First-principles data

[r2SCAN+rVV10] bare a-Al2O3 surface, Cl atom (in BCl2; bonded to B) of reacted BCl3 (split into BCl2 (on Al and O) and Cl (on Al)), coverage 0.90 per nm² (remark: one small patch, and a learned potential made the glass; other products may be lower): bond length Cl-B = 1.79 Å, height above the adsorbate-free surface's top heavy atom = 2.3 Å